Calculated properties

Within HSE06 hybrid DFT, neutral Zn on the Zr site in trigonal Hf₃Zr₃ZnBi₂ (P31m) (27-atom cell) is found to have a density of states within about 0.4 eV of the Fermi energy of 0.450 states/eV per atom.
A (110) thin film of ScCuSe₂ (about 11 Å thick (on the ordered crystal's own axes)) was studied in HSEsol, where its calculated Eg (direct) equals 2.045 eV.
Within HSE06 hybrid DFT, monoclinic Sc₂PdZn₅ (P2₁/m) is found to have a density of states within about 0.4 eV of the Fermi energy of 0.355 states/eV per atom.
the (112̄0) rhombohedral CaZnAsH surface (R3̄m) (8.2 Å film) was studied in r2SCAN meta-GGA, where its surface energy per unit area equals 0.72 J/m^2.
Within GGA-PBEsol, Nb-site Sn in D022 niobium trialuminide (1 in 9) is found to have a density of states within about 0.4 eV of the Fermi energy of 0.303 states/eV per atom.
Within GGA-PBEsol, a neutral O vacancy (site 4 of 5) in V2O5 (Cc) (28-atom cell, V-rich) is found to have a formation energy E_f of 0.13 eV.
trigonal Ti₉In₂GaN₃ (P3̄m1) was studied in r2SCAN meta-GGA, where its formation energy per atom equals -1.01 eV per atom.
Within r²SCAN+SOC, rhombohedral TiPd₄Al₃ (R3̄m) is found to have a density of states within about 0.4 eV of the Fermi energy of 0.487 states/eV per atom.
Within GGA-PBEsol, monoclinic MgZn₂HgSTe₃ (Pm) (remark: doubtful: the gap is so narrow that the bands may be inverted) is found to have an electron effective mass m* of 0.06 m_0.
orthorhombic RbCuMnTe₂ (F222) was studied in HSEsol, where its magnetic moment per atom equals 1.00 μ_B/atom.
The (010) surface of CrFe2Rh3 (Cmmm) (5.6 Å film) was studied in r2SCAN meta-GGA, where its density of states within about 0.2 eV of the Fermi energy equals 1.087 states/eV per atom, its degree of spin polarisation around EF equals 6.77 % and its maximum atom-resolved spin moment equals 3.289 μB.
Within HSE06 hybrid DFT, Ba2TiRuO6 (P4/mmm) is found to have a density of states within about 0.4 eV of the Fermi energy of 0.274 states/eV per atom.
Within DFT-LDA, a neutral missing In atom (site 2 of 2) in monoclinic Sc₅In₂GaN₈ (Cm) (32-atom cell, from the pure elements) (remark: doubtful: it includes the strain energy of another functional's geometry) is found to have a formation energy E_f of 5.50 eV.
Within HSEsol, Nb-site Bi in orthorhombic NbPd₂ (Immm) (1 in 9) is found to have a density of states within about 0.4 eV of the Fermi energy of 0.501 states/eV per atom.
A neutral missing Ge atom (4-fold site) in tetragonal Ca₂AgZn₄Ge₃ (P4̄m2) (30-atom cell, from the pure elements) was studied in r2SCAN meta-GGA (remark: doubtful: it includes the strain energy of another functional's geometry), where its formation energy E_f equals 2.09 eV.
The (100) surface of Ba2Ag3Se2S2 (I4/mmm) (9.5 Å film) was studied in BEEF-vdW (remark: doubtful: it includes the strain energy of another functional's geometry), where its surface energy per unit area equals 0.42 J/m^2.
The (010) surface of Ca2Pt2In (C2/c) (11.3 Å film) was studied in HISS, where its density of states within about 0.2 eV of the Fermi energy equals 0.357 states/eV per atom.
A neutral Ru self-interstitial in orthorhombic BaRu₂Ge₂ (Fddd) (30-atom cell, from the pure elements) was studied in r2SCAN meta-GGA, where its formation energy E_f equals 2.72 eV.
Hf3Zr2S9Se (P3m1) was studied in RS-DDH, where its calculated largest eigenvalue gap in the neighborhood of the Fermi level equals 1.156 eV and its calculated energy gap between occupied and unoccupied states equals 1.156 eV.
Within GGA-PBEsol, MgSc4PtCu2 (R-3m) is found to have an elastic tensor component C33 of 149.9 GPa, an elastic tensor component C44 of 29.31 GPa, a ν_VRH of 0.325, a longitudinal sound speed in the polycrystalline material of 4.736 km/s, a polycrystalline shear wave velocity of 2.411 km/s and a θD from the mean sound velocity of 306.7 K.
the (110) tetragonal ordered Sr₀.₇₅Ca₀.₂₅S surface (P4/mmm) (8.8 Å film) was studied in HISS, where its calculated Eg (direct) equals 4.042 eV.
Sb substituting for Mg in wurtzite MgSe (P63mc) (1 in 24) was studied in HSE06+SOC, where its calculated largest eigenvalue gap in the neighborhood of the Fermi level equals 1.342 eV, its calculated energy gap between occupied and unoccupied states equals 1.342 eV, its total spin moment ms of the cell equals 0.956 μB, its maximum atom-resolved spin moment equals 0.491 μB and its largest orbital moment magnitude on any atom equals 0.004 μB. As measured, undoped MgSe (zinc blende, F-43m) has a band gap of 4.05 eV (300 K).
Within GGA-PBEsol, trigonal Hf₁₀Ga₆C (P3̄1m) is found to have a density of states within about 0.4 eV of the Fermi energy of 0.681 states/eV per atom.
Cl substituting for O in RuO3 (P6322) (1 in 18) was studied in DFT-LDA, where its density of states within about 0.4 eV of the Fermi energy equals 0.505 states/eV per atom.